Computed values

| crystal | theory | remark | result |
|---|---|---|---|
| SiHI₃ on the Mo/Si-terminated (110) surface of tetragonal MoSi₂ | rev-vdW-DF2 | some starts fell apart, so it may be short-lived | zero-point energy change on adsorption 0 eV; net Bader charge on the adsorbate -0.59 e; work function change on adsorption (one adsorbate per 1.25 nm²) 0.18 eV; highest harmonic wavenumber of the adsorbate 2052 cm-1 |
| SiCl₃I on the Ni/Si-terminated NiSi(010) surface (b < a < c setting) | rev-vdW-DF2 | - | zero-point energy change on adsorption 0.01 eV; net Bader charge on the adsorbate 0.00 e; work function change on adsorption (one adsorbate per 1.16 nm²) -0.37 eV; highest harmonic wavenumber of the adsorbate 578 cm-1 |
| Al(CH₃CH(CH₂)CH₃)2I adsorbate on the Al-terminated ZrAl₃(110) surface (D0₂₃ structure) | rev-vdW-DF2 | some starts fell apart, so it may be short-lived | zero-point energy change on adsorption 0 eV; net Bader charge on the adsorbate -0.95 e; work function change on adsorption (one adsorbate per 2.45 nm²) -0.09 eV; highest harmonic wavenumber of the adsorbate 3002 cm-1 |
| Al(EtCp) adsorbed on Al-terminated Ni2Al3(10-11) | rev-vdW-DF2 | - | zero-point energy change on adsorption 0.01 eV; net Bader charge on the adsorbate -0.06 e; work function change on adsorption (one adsorbate per 1.21 nm²) -0.12 eV; highest harmonic wavenumber of the adsorbate 3151 cm-1 |
| Rh(100) with adsorbed CF₃C(O)CCOH | rev-vdW-DF2 | - | zero-point energy change on adsorption 0.01 eV; net Bader charge on the adsorbate -0.79 e; work function change on adsorption (one adsorbate per 1.16 nm²) 0.23 eV; highest harmonic wavenumber of the adsorbate 3571 cm-1 |